Calculated properties

BaBiSe3 in P212121, (001) surface; r2SCAN; ionization energy: 5.12 eV
Ge2B2As4O13 in Pba2, #32, (100) slab; r2SCAN; ionization energy: 6.71 eV
Si2Te3 in C2/c, #15, (100) slab; r2SCAN; ionization energy: 5.30 eV
LiBiO2 in Pmn2_1, #31, (010) slab; r2SCAN; ionization energy: 4.61 eV
double perovskite Tl2NiMnO6, (112) slab; r2SCAN+U; ionization energy: 6.28 eV
In2GeSe in I-42d, (110) surface; r2SCAN+rVV10; ionization energy: 4.98 eV
matlockite-type PbBrF, (001) slab; r2SCAN; ionization energy: 7.44 eV
Cs3PO4 in Pnma, #62, (011) slab; r2SCAN; ionization energy: 3.46 eV
InAl3Sb4 in P3m1, #156, (11-20) slab; r2SCAN+rVV10; ionization energy: 5.10 eV
Ag2Sn2Te3 in P2_1/c, #14, (21-1) slab; r2SCAN+rVV10; ionization energy: 4.79 eV
FeSeS in P2_13, #198, (100) slab, non-spin-polarized; r2SCAN+rVV10; ionization energy: 5.20 eV
La2ZrSe5 in Pnma, #62, (001) slab; r2SCAN+rVV10; ionization energy: 5.88 eV